Calculated properties

Mg5Zn (space group P-6m2) by HSE06 -> DOS near EF (about ±0.2 eV) 0.331 states/eV per atom
VIr2Zn (space group P4/mmm) by PBEsol -> DOS near EF (about ±0.2 eV) 0.750 states/eV per atom, average Fermi velocity 5.055 10⁵ m/s, VRH shear modulus G 104.3 GPa, VRH Young's modulus 274.9 GPa, c11 433.9 GPa, c12 131.5 GPa
ZrPdSn(11-20) slab (space group P63/mmc), film 9.3 angstroms in thickness by vdW-DF -> DOS near EF (about ±0.2 eV) 0.770 states/eV per atom
Pd3S (space group Cmcm), (100) surface, 11.0 Å film by HSE06 -> DOS near EF (about ±0.2 eV) 0.384 states/eV per atom
Ag5Cu3 (space group R3m), (11-20) surface, 7.0 Å film by r2SCAN -> DOS near EF (about ±0.2 eV) 0.254 states/eV per atom
Co4Pt5Ni(110) slab (space group P4/mmm), film 5.7 angstroms in thickness by PBEsol -> DOS near EF (about ±0.2 eV) 1.613 states/eV per atom, spin polarization near EF -56.12 %, maximum local spin moment 2.068 Bohr magnetons
TiNb3Ga2, (010)-cut slab, thickness ≈ 13 Å, indices referred to the ordered cell by HSE06 -> DOS near EF (about ±0.2 eV) 0.717 states/eV per atom
LaFeSi2(001) slab (space group Cmcm), film 6.0 angstroms in thickness by HSE12s -> DOS near EF (about ±0.2 eV) 0.289 states/eV per atom, spin polarization near EF 1.41 %, maximum local spin moment 3.071 Bohr magnetons